Simulation summary

TaAl3 in I4/mmm, D022 structure, under a constant hydrostatic pressure of 4 GPa, in shear on (001) along [010], other stresses relaxed, stress and strain counted from the hydrostatic state | r²SCAN | enthalpy of deformation (21% strain in shear): 225.6 meV atom⁻¹
platinum dialuminide in Fm$\bar{3}$m, fluorite-type structure, under a constant hydrostatic pressure of 8 GPa, in tension along [100], other stresses relaxed, stress and strain counted from the hydrostatic state | r²SCAN | ΔH at tensile strain ε = 1%: 0.5 meV atom⁻¹ | ΔH at tensile strain ε = 2.5%: 3.2 meV atom⁻¹ | ΔH at tensile strain ε = 5%: 11.9 meV atom⁻¹ | ΔH at tensile strain ε = 7.5%: 25.7 meV atom⁻¹
gallium antimonide in F$\bar{4}$3m, under a constant hydrostatic pressure of 4 GPa, in tension along [111], other stresses relaxed, stress and strain counted from the hydrostatic state | r²SCAN | ΔH at tensile strain ε = 15%: 186.9 meV atom⁻¹ | ΔH at tensile strain ε = 17.5%: 242.5 meV atom⁻¹ | ΔH at tensile strain ε = 20%: 300.0 meV atom⁻¹ | ΔH at tensile strain ε = 22.5%: 358.0 meV atom⁻¹ | ΔH at tensile strain ε = 25%: 415.0 meV atom⁻¹
zinc oxide in P6$_3$mc, wurtzite structure, under a constant hydrostatic tension of 2 GPa, in tension along [0001], other stresses relaxed, stress and strain counted from the hydrostatic state | r²SCAN | ΔH at tensile strain ε = 1%: 0.6 meV atom⁻¹ | ΔH at tensile strain ε = 2.5%: 3.6 meV atom⁻¹ | ΔH at tensile strain ε = 5%: 14.9 meV atom⁻¹ | ΔH at tensile strain ε = 7.5%: 34.4 meV atom⁻¹ | ΔH at tensile strain ε = 10%: 62.0 meV atom⁻¹ | ΔH at tensile strain ε = 12.5%: 97.5 meV atom⁻¹
gallium arsenide in F$\bar{4}$3m, under a constant hydrostatic pressure of 8 GPa, in tension along [100], other stresses relaxed, stress and strain counted from the hydrostatic state | r²SCAN (remark: past the first instability in r2SCAN) | ΔH at tensile strain ε = 25%: 394.3 meV atom⁻¹
ruthenium monosilicide in Pm$\bar{3}$m, under a constant hydrostatic tension of 2 GPa, in shear on (110) along [001], other stresses relaxed, stress and strain counted from the hydrostatic state | r²SCAN | enthalpy of deformation (1.4% strain in shear): 0.5 meV atom⁻¹ | enthalpy of deformation (3.5% strain in shear): 3.5 meV atom⁻¹ | enthalpy of deformation (7% strain in shear): 15.3 meV atom⁻¹ | enthalpy of deformation (10.5% strain in shear): 36.2 meV atom⁻¹